Simulation summary

Calculations on InGaAl2N4 [P3m1] (+2% biaxial strain in the (0001) plane, other dimensions held) with HSEsol yield a computed E_gap of 2.22 eV.